First-principles data

crystal, space group, system, theory, remark, result
SiO2 on the polar faces of GaN, -, N atom (bonded to 1 Si at 1.80 Å and 3 Ga at 1.94 to 1.97 Å; 0.7 Å into the GaN from the interface at the N face (000-1) of GaN) in a stack, r2SCAN ΔSCF on HSE06 geometries, atoms' shifts narrowly missed their lab check; one small model of the interface, N 1s binding energy shift relative to the average inside the GaN layer 0.31 eV
"AlN(0001), with NH2 on three in four of the top Al atoms and NH3 on the rest", -, "surface N atom (bonded to 2 H and Al; accepting 3 H bonds from N, donating 2 H bonds to N; level with the surface's top heavy atom; one of 9 alike)", HSE06 ΔSCF on r2SCAN+rVV10 geometries, "its lab check passed, but had no case like this; the slab has an unscreened polarization field; the slab's own field lowers the top's lines by roughly 0.55 eV against the substrate's", N 1s BE shift from the substrate signal 0.72 eV
bare C54-TiSi2(001), -, "N atom (bonded to N, and to Si and Ti of the surface) of intact adsorbed N2O, coverage 0.64 per nm²", RPBE ΔSCF on r2SCAN+rVV10 geometries, "not checked against measurements; the thin slab distorts; the surface is metastable, as it has a lower form; at best metastable, as a reacted form is lower", "N 1s binding energy shift relative to N bonded to N in gas-phase N2O, after adding the work function of the adsorbate-free surface -7.20 eV"
α-cristobalite SiO2(101) with 4.9 single silanols per nm², -, "N atom (in C6H16MoN3; bonded to C and Mo) of the adsorbed product of the step O-Mo(NtBu)2(NMe2)* → O-Mo(NtBu)(NMe2)(NH)* + Me2C=CH2 (earlier: Mo(NtBu)2(NMe2)2 binds at O-H and loses NMe2 as HNMe2), coverage 0.61 per nm²", HSE06 ΔSCF on r2SCAN+rVV10 geometries, not checked against measurements; the product may have lower forms, core-level N 1s binding-energy shift (relative to N bonded to C and Mo in gaseous Mo(NtBu)2(NMe2)2) 1.15 eV
β-N4Si3, P63/m, "complex of the O interstitial and C substituting for Si, charge -2, atom: N with 1 C at 1.43 Å and 2 Si at 1.77 to 1.79 Å, 1.4 Å from the defect", HSE06 ΔSCF on r2SCAN geometries, such values missed their lab check, ΔEB(N 1s) relative to the same site in the perfect lattice -0.11 eV; N 1s core-level shift with respect to the site-averaged pristine bulk value -0.01 eV
Si(100)-(2×1) with the dangling bond of every dimer atom saturated by one Cl, -, "N atom (bonded to 2 C, and to Si of the surface) of intact adsorbed imidazole, surface concentration Γ = 0.85 nm⁻²", HSE06 ΔSCF on r2SCAN+rVV10 geometries, not checked against measurements; a bond of the surface opens, core-level N 1s binding-energy shift (relative to N bonded to 2 C in gaseous imidazole) 2.01 eV
clean Ru(0001) surface, -, "N atom (in C2H6N; bonded to 2 C, and to 2 Ru of the surface) of the adsorbed product of the step Hf(NMe2)4 → Hf(NMe2)3* + NMe2*, surface concentration Γ = 0.99 nm⁻²", RPBE ΔSCF on r2SCAN+rVV10 geometries, not checked against measurements; the product may have lower forms, binding-energy shift ΔEB of the N 1s level from that of N bound to 2 C and Hf in gaseous Hf[N(CH3)2]4 after addition of the adsorbate-free surface's work function φ 0.45 eV
"OH-terminated m-HfO2(-111) (terminal OH: 2.3 nm⁻², bridging OH: 2.3 nm⁻²)", -, "N atom (in C6H16HfN2; bonded to 2 C and Hf) of the adsorbed product of the step O-H* + O-Hf(NEtMe)3* → (O)2Hf(NEtMe)2* + HNEtMe (earlier: Hf(NEtMe)4 binds at O-H and loses NEtMe as HNEtMe), surface concentration Γ = 0.76 nm⁻²", r2SCAN ΔSCF on r2SCAN+rVV10 geometries, not checked against measurements; the product may have lower forms, change in N 1s binding energy from its value for N bonded to 2 C and one Hf in tetrakis(ethylmethylamido)hafnium(IV) vapour -0.15 eV; initial-state term ΔE_init of the N 1s binding-energy shift from N with 2 C and one Hf as nearest neighbours in Hf(NEtMe)4 vapour 0.63 eV; screening part of the N 1s CLS (ref. N bonded to 2 C and Hf in TEMAH gas) -0.78 eV
bare RuAl(110), -, "N atom (in C4H11NSi; bonded to 2 C and Si, and to Al of the surface) of reacted SiH3(NEt2) (split into C4H11NSi (on Al and Ru) and 2 × H (on Ru)), coverage 1.00 per nm²", r2SCAN ΔSCF on r2SCAN+rVV10 geometries, not checked against measurements; other products may be lower, "core-level N 1s binding-energy shift (relative to N bonded to 2 C and Si in gaseous SiH3(NEt2), after adding the adsorbate-free surface's work function) -0.85 eV; initial-state part of the N 1s shift (relative to N bonded to 2 C and Si in gaseous SiH3(NEt2), after adding the adsorbate-free surface's work function) 1.71 eV; final-state (screening) part of the N 1s shift (relative to N bonded to 2 C and Si in gaseous SiH3(NEt2), after adding the adsorbate-free surface's work function) -2.56 eV"
wurtzite GaN, P63mc, "P on N's site next to interstitial N, charge -1, atom: N with 1 P at 1.69 Å and 3 Ga at 1.83 to 2.08 Å, part of the defect", PBEsol ΔSCF on r2SCAN geometries, such values missed their lab check, ΔEB(N 1s) relative to the perfect crystal -1.57 eV
bare Al(111), -, "N atom (in C6H18HfN3; bonded to 2 C and Hf; one of 2 alike) of the adsorbed product of the step Hf(NMe2)4 → Hf(NMe2)3* + NMe2*, coverage 0.91 per nm²", RPBE ΔSCF on r2SCAN+rVV10 geometries, not checked against measurements; the product may have lower forms; the hole is probably overscreened in this small cell, binding-energy shift ΔEB of the N 1s level from that of N bound to 2 C and Hf in gaseous Hf[N(CH3)2]4 after addition of the adsorbate-free surface's work function φ -0.68 eV
bare Cu(111), -, "N atom (bonded to 2 C) of intact adsorbed 1,2,4-triazole, coverage 1.14 per nm²", r2SCAN ΔSCF on r2SCAN+rVV10 geometries, "not checked against measurements; a charge-transfer final state, so the main line may lie higher", "core-level N 1s binding-energy shift (relative to N bonded to 2 C in gaseous triazole, after adding the adsorbate-free surface's work function) -0.83 eV; final-state (screening) part of the N 1s shift (relative to N bonded to 2 C in gaseous triazole, after adding the adsorbate-free surface's work function) -2.17 eV"
clean Ir(111) surface, -, "N atom (bonded to N and O) of intact adsorbed N2O, surface concentration Γ = 0.98 nm⁻²", r2SCAN ΔSCF on r2SCAN+rVV10 geometries, "not checked against measurements; at best metastable, as a reacted form is lower", "core-level N 1s binding-energy shift (relative to N bonded to N and O in gaseous N2O, after adding the adsorbate-free surface's work function) -7.75 eV; initial-state part of the N 1s shift (relative to N bonded to N and O in gaseous N2O, after adding the adsorbate-free surface's work function) -2.59 eV; final-state (screening) part of the N 1s shift (relative to N bonded to N and O in gaseous N2O, after adding the adsorbate-free surface's work function) -5.16 eV"
clean Mo(110) surface, -, "N atom (bonded to 2 C and Zr) of intact adsorbed Zr(NMe2)4, surface concentration Γ = 0.89 nm⁻²", PBEsol ΔSCF on r2SCAN+rVV10 geometries, "not checked against measurements; the hole is probably overscreened in this small cell; a charge-transfer final state, so the main line may lie higher", N 1s XPS chemical shift vs. N bonded to 2 C and Zr in gas-phase Zr[N(CH3)2]4 (adsorbate-free surface work function added) 0.05 eV
amorphous Al2O3 bearing 7.2 fluorine atoms per square nanometer, -, "N atom (bonded to 2 C and Si; one of 2 alike) of intact adsorbed SiH(NMe2)3, surface concentration Γ = 0.90 nm⁻²", HSE06 ΔSCF on r2SCAN+rVV10 geometries, "not checked against measurements; one small patch, and a learned potential made the glass; the surface is metastable, as it has a lower form", N 1s CLS (ref.: N bonded to 2 C and Si in SiH(NMe2)3 gas) 1.23 eV
wurtzite OZn, -, "complex of the Li interstitial and N substituting for O, charge 0, atom: N with 1 Li at 1.93 Å and 4 Zn at 1.94 to 1.96 Å, part of the defect", r2SCAN ΔSCF, such values missed their lab check, N 1s core-level binding energy shift relative to substitutional N on the O site in charge state -1 0.77 eV; initial-state N 1s binding-energy shift with respect to the N_O defect with charge -1 0.68 eV; final-state component of the N 1s CLS (vs. N_O with q = -1) 0.09 eV
Si0.5Ge0.5(100)(2×1) surface with one hydrogen atom bonded to each end of every dimer, -, "N atom (in F2N; bonded to 2 F, and to Ge of the surface) of reacted NF3 (split into F2N (on Ge) and F (on Si)), surface concentration Γ = 0.82 nm⁻²", HSE06 ΔSCF on r2SCAN+rVV10 geometries, "not checked against measurements; one random arrangement of the alloy; other products may be lower; less sure, as electrons probably drifted into a level that the hole pulls down", N 1s core-level shift with respect to N bound to 3 F atoms in gaseous NF3 -7.87 eV
"CoSi2(111) (bare, Si-Co-Si termination)", -, "N atom (bonded to H, C and Si) of intact adsorbed SiH2(NHtBu)2, surface concentration Γ = 0.91 nm⁻²", RPBE ΔSCF on r2SCAN+rVV10 geometries, "not checked against measurements; at best metastable, as a reacted form is lower", "core-level N 1s binding-energy shift (relative to N bonded to H, C and Si in gaseous SiH2(NHtBu)2, after adding the adsorbate-free surface's work function) -0.30 eV"
h-BN on monolayer MoS2, -, N atom (bonded to 3 B at 1.44 Å; 1.8 Å into the h-BN from the interface) in a stack, PBEsol ΔSCF on HSE06+D3(BJ) geometries, atoms' shifts narrowly missed their lab check; one small model of the interface, core-level N 1s binding-energy shift (relative to the mean line inside the h-BN) -0.08 eV; initial-state part of the N 1s shift (relative to the mean line inside the h-BN) 0.01 eV; final-state (screening) part of the N 1s shift (relative to the mean line inside the h-BN) -0.09 eV
hydroxylated monoclinic ZrO2(-111) surface (4.5 bridging OH/nm²), -, "N atom (in C6H6N; bonded to H and C, and to Zr of the surface) of the adsorbed product of the step OH* + aniline → NHPh* + H2O, surface concentration Γ = 0.75 nm⁻²", r2SCAN ΔSCF on r2SCAN+rVV10 geometries, not checked against measurements; the product may have lower forms, N 1s BE shift (ref. N bonded to 2 H and C in PhNH2 gas) -3.31 eV; initial-state part of the N 1s shift (relative to N bonded to 2 H and C in gaseous aniline) -1.09 eV; final-state (screening) part of the N 1s shift (relative to N bonded to 2 H and C in gaseous aniline) -2.22 eV
HfZrO4, Pc, "interstitial N, polar orthorhombic phase, Hf and Zr in alternate (001) planes, charge -1, on the O site with 2 Zr at 2.04 to 2.16 Å and 1 Hf at 2.13 Å, atom: N with 1 O at 1.48 Å, 2 Zr at 2.09 to 2.19 Å and 1 Hf at 2.15 Å, part of the defect", HSE06 ΔSCF on r2SCAN geometries, such values missed their lab check, N 1s core-level binding energy shift relative to substitutional N on the O site in charge state -1 2.29 eV
hydroxylated hexagonal La2O3(0001) surface at a coverage of 10.0 OH nm⁻², -, "N atom (in C9H17N2Zr; bonded to 2 C and Zr; accepting an H bond from O; one of 2 alike) of the adsorbed product of the step O-H* + ZrCp(NMe2)3 → O-Zr(C5H5)(NMe2)2* + HNMe2, surface concentration Γ = 0.83 nm⁻²", HSE06 ΔSCF on r2SCAN+rVV10 geometries, "not checked against measurements; one of several forms of this termination; the surface is metastable, as it has a lower form; the product may have lower forms; a little less sure, as it converged slowly", XPS chemical shift of N 1s relative to nitrogen bonded to 2 C and Zr in gaseous cyclopentadienyl tris(dimethylamino)zirconium -1.83 eV
polar-oriented GaN with Si3N4 overlayers, -, N atom (bonded to 2 Si at 1.74 to 1.76 Å and 1 Ga at 1.90 Å; 3.0 Å from the defect's centre; 1.1 Å into the amorphous Si3N4 from the interface at the Ga face (0001) of GaN) at an N vacancy (charge +1; 1.4 Å into the GaN from the interface at the Ga face (0001) of GaN) in a stack, PBEsol ΔSCF on HSE06 geometries, atoms' shifts narrowly missed their lab check; one small model of the interface, N 1s core-level shift relative to the same atom in the defect-free structure 0.41 eV; contribution of initial-state effects to the nitrogen 1s XPS shift compared with the same atom without the defect 0.57 eV; final-state relaxation contribution to the N 1s BE shift vs. the same atom with no defect -0.16 eV
bare TiN(100), -, "N atom (in C2H6N; bonded to 2 C, and to Ti of the surface) of the adsorbed product of the step Hf(NMe2)4 → Hf(NMe2)3* + NMe2*, coverage 0.86 per nm²", r2SCAN ΔSCF on r2SCAN+rVV10 geometries, not checked against measurements; the program warned about the relaxation's electronic state; the product may have lower forms; the hole is probably overscreened in this small cell, "binding-energy shift ΔEB of the N 1s level from that of N bound to 2 C and Hf in gaseous Hf[N(CH3)2]4 after addition of the adsorbate-free surface's work function φ -2.24 eV; final-state (screening) part of the N 1s shift (relative to N bonded to 2 C and Hf in gaseous Hf(NMe2)4, after adding the adsorbate-free surface's work function) -2.08 eV"